Calculated properties

1. tetragonal lead tetrafluorostannate: r2SCAN+rVV10 theoretical density 7.12 g/cm^3, formation energy ΔEcp relative to the most competing phases -6 meV per atom, cohesive energy per atom 4.21 eV atom⁻¹ [experiment: density 6.57 g/cm³ (tetragonal, X-ray density)]
2. NaSrCu2Sb2 (space group P-3m1): r2SCAN+rVV10 theoretical density 5.38 g/cm^3, formation energy ΔEcp relative to the most competing phases 49 meV per atom, cohesive energy per atom 3.33 eV atom⁻¹, DOS(EF) 0.24 per eV per atom
3. Cu3Ge2 (space group Pnma): DFT (r2SCAN) theoretical density 7.96 g/cm^3, formation energy ΔEcp relative to the most competing phases 100 meV per atom, cohesive energy per atom 3.79 eV atom⁻¹, DOS(EF) 0.33 per eV per atom
4. NbWSi₄ (space group P4/mmm, no. 123): DFT (r2SCAN) theoretical density 7.70 g/cm^3, formation energy ΔEcp relative to the most competing phases 51 meV per atom, cohesive energy per atom 5.88 eV atom⁻¹, DOS(EF) 0.20 per eV per atom
5. CdHfN₂ (space group R3̄m, no. 166): DFT (r2SCAN) theoretical density 10.45 g/cm^3, formation energy ΔEcp relative to the most competing phases 140 meV per atom, cohesive energy per atom 5.21 eV atom⁻¹
6. Zn2Mo5Te12 (space group Fmm2): r2SCAN+rVV10 theoretical density 6.93 g/cm^3, formation energy ΔEcp relative to the most competing phases 41 meV per atom, cohesive energy per atom 3.65 eV atom⁻¹
7. ScBeSi (space group P6₃/mmc, no. 194): r2SCAN+rVV10 theoretical density 3.03 g/cm^3, formation energy ΔEcp relative to the most competing phases -23 meV per atom, cohesive energy per atom 4.95 eV atom⁻¹, DOS(EF) 0.42 per eV per atom
8. Bi₂P₃N₇ (space group P4̄2₁m, no. 113): DFT (r2SCAN) theoretical density 6.92 g/cm^3, formation energy ΔEcp relative to the most competing phases 47 meV per atom, cohesive energy per atom 4.26 eV atom⁻¹
9. Y₃SbO₃ (space group Pnma, no. 62): DFT (r2SCAN) theoretical density 5.58 g/cm^3, cohesive energy per atom 6.47 eV atom⁻¹
10. PdF2-type magnesium difluoride: DFT (r2SCAN) theoretical density 3.44 g/cm^3, formation energy ΔEcp relative to the most competing phases 57 meV per atom, cohesive energy per atom 4.93 eV atom⁻¹ [experiment: MgF2 (P42/mnm): cohesive energy 5.08 eV per atom; MgF2 (tetragonal, P42/mnm): density 3.177 g/cm³ (single crystal, 298 K)]
11. NiAg5Al2 (space group P4/mmm): DFT (r2SCAN) theoretical density 8.69 g/cm^3, formation energy ΔEcp relative to the most competing phases 36 meV per atom, cohesive energy per atom 3.45 eV atom⁻¹, DOS(EF) 0.28 per eV per atom
12. Ta8WOsSb2 (space group P-4m2): r2SCAN+rVV10 theoretical density 16.31 g/cm^3, formation energy ΔEcp relative to the most competing phases 81 meV per atom, cohesive energy per atom 7.61 eV atom⁻¹, DOS(EF) 0.67 per eV per atom
13. Y₂Si₇O₂ (space group R3̄m, no. 166): DFT (r2SCAN) theoretical density 3.31 g/cm^3, formation energy ΔEcp relative to the most competing phases 11 meV per atom, cohesive energy per atom 5.52 eV atom⁻¹
14. ScZnGaGe (space group Pmmm, no. 47): DFT (r2SCAN) theoretical density 6.24 g/cm^3, cohesive energy per atom 3.49 eV atom⁻¹, DOS(EF) 0.402 per eV per atom
15. AlTi₂O₄ (space group Fd3̄m, no. 227): DFT (r2SCAN) theoretical density 4.31 g/cm^3, formation energy ΔEcp relative to the most competing phases 68 meV per atom, cohesive energy per atom 6.52 eV atom⁻¹, DOS(EF) 0.25 per eV per atom
16. BeAl₂Se₄ (space group Pnma, no. 62): r2SCAN+rVV10 theoretical density 4.59 g/cm^3, formation energy ΔEcp relative to the most competing phases 51 meV per atom, cohesive energy per atom 4.11 eV atom⁻¹
17. LiAl₅ (space group Cmcm, no. 63): optB86b-vdW theoretical density 2.38 g/cm^3, formation energy ΔEcp relative to the most competing phases 38 meV per atom, DOS(EF) 0.43 per eV per atom
18. YAg₃In₂ (space group P3̄m1, no. 164): DFT (r2SCAN) theoretical density 8.37 g/cm^3, formation energy ΔEcp relative to the most competing phases 54 meV per atom, cohesive energy per atom 3.18 eV atom⁻¹, DOS(EF) 0.46 per eV per atom
19. MgZr₄C₅ (space group I4/m, no. 87): DFT (r2SCAN) theoretical density 5.72 g/cm^3, formation energy ΔEcp relative to the most competing phases 272 meV per atom, cohesive energy per atom 6.78 eV atom⁻¹, DOS(EF) 0.50 per eV per atom
20. K2Sn2O3 (space group C2/m): r2SCAN+rVV10 theoretical density 4.23 g/cm^3, formation energy ΔEcp relative to the most competing phases -47 meV per atom, cohesive energy per atom 4.11 eV atom⁻¹ [experiment: K2Sn2O3 (rhombohedral, R-3m): density 3.98 g/cm³]
21. Y₂CTe (space group R3̄m, no. 166): r2SCAN+rVV10 theoretical density 5.94 g/cm^3, formation energy ΔEcp relative to the most competing phases 6 meV per atom, cohesive energy per atom 5.84 eV atom⁻¹, DOS(EF) 0.08 per eV per atom
22. ZnSb2O6 (space group P42/mnm): DFT (r2SCAN) theoretical density 6.60 g/cm^3, formation energy ΔEcp relative to the most competing phases -117 meV per atom, cohesive energy per atom 4.23 eV atom⁻¹ [experiment: density 6.64 g/cm³ (ordonezite)]
23. SrAl₂O₄ (strontium monoaluminate) (space group C2, no. 5): DFT (r2SCAN) theoretical density 3.54 g/cm^3, formation energy ΔEcp relative to the most competing phases 14 meV per atom, cohesive energy per atom 6.21 eV atom⁻¹
24. SnTa2O6 (space group Pnma): DFT (r2SCAN) theoretical density 7.73 g/cm^3, formation energy ΔEcp relative to the most competing phases 55 meV per atom, cohesive energy per atom 6.71 eV atom⁻¹